a vacuum-separated HfO2 (110) slab containing 8 cation planes and constructed from the non-centrosymmetric orthorhombic structure (space group Pca2_1) (top and bottom surfaces each with 1 adsorbed HCl per 36 Å² cell, polar direction c) was studied in one-shot HSE06 on r2SCAN+rVV10 orbitals and geometries (remark: not checked against measurements; sensitive to the arrangement of H), where its ionisation energy minus that of the adsorbate-free film (taken from the bulk valence band edge, mean of both sides) equals 1.86 eV. The reaction BuPO3H2 → O2P(OH)Bu* + H* (by O-H scission, opening one of the surface's Si-O bonds; BuPO3H2 = butylphosphonic acid) on methylated amorphous SiO2 as a model for SiOCH, with 2.8 Si–CH3 nm⁻² and 1.4 OH nm⁻² (surface cell area 1.45 nm², p = 10 Pa) was studied in transition-state theory on ωB97M-V//r2SCAN+rVV10 (remark: r2SCAN+rVV10 missed its lab check on sticking probabilities; a lower path may exist; one patch of a glass that a learned potential made; the product can fall back, so it assumes a further step that takes 1 s; the slab may have a lower form; with estimated vibrations), where its base-10 logarithm of the per-site net rate in s⁻¹ at 150 °C, assuming no competing reactions equals -10.0, its base-10 logarithm of the per-site net rate in s⁻¹ at 250 °C, assuming no competing reactions equals -11.2, its base-10 logarithm of the per-site net rate in s⁻¹ at 350 °C, assuming no competing reactions equals -12.1 and its base-10 logarithm of the per-site net rate in s⁻¹ at 450 °C, assuming no competing reactions equals -12.7. Within DFT-r2SCAN, t-phase ZrO2 (space group P42/nmc) with 6.25 cation% Ce (on a (111) polar-phase template at +1% epitaxial strain, in its own energetically favored orientation, one Zr30Ce2O64 quasirandom configuration) (remark: not checked against measurements) is found to have a pseudocubic lattice parameter, shortest axis of 5.130 Å, an intermediate pseudocubic lattice parameter of 5.134 Å and a maximum pseudocubic lattice parameter of 5.269 Å. An O atom (bonded to 2 In and 2 Zn; 3.87 Å from the defect) at interstitial H (charge +1; as a hydroxyl; nearest metals Zn at 2.4 Å, In at 2.6 Å, Zn at 2.6 Å, Ga at 2.7 Å and In at 2.8 Å) in amorphous In-Ga-Zn oxide (In:Ga:Zn = 2:1:1) was studied in LAK on r2SCAN geometries (remark: such values missed their lab check; a learned potential made the glass; includes a lasting rearrangement of the glass), where its ¹⁷O quadrupole coupling constant (C_Q) equals 3.31 MHz.